With DFT (PBEsol), we obtain for Ta replacing La (TaLa) in rhombohedral perovskite LAO (1 in 8) a substitution energy E_sub of 7.33 eV.
With r2SCAN meta-GGA, we obtain for W replacing vanadium (W_V) in orthorhombic VCr2AlB4 (Pmmm, no. 47) (1 in 4) a substitution energy E_sub of 1.56 eV.
With DFT (PBEsol), we obtain for Mo replacing Zr (MoZr) (next to 3 N) in rhombohedral Zr3CN (R3m, no. 160) (1 in 21) a substitution energy E_sub of 1.75 eV.
Calculations on Nb replacing Se (NbSe) in β-gallium selenide (P63/mmc, no. 194) (1 in 16) with r2SCAN+D3(BJ)-ATM yield a substitution energy E_sub of 4.91 eV.